Calculated properties

ordered Cd0.6Mg0.4Se [Imm2] | r2SCAN | ΔEf -1.04 eV per atom
Ca3YPt4 [I4/mmm], +0.75% strain applied along the [001] axis | r2SCAN | mean transverse strain ε_trans -0.225 %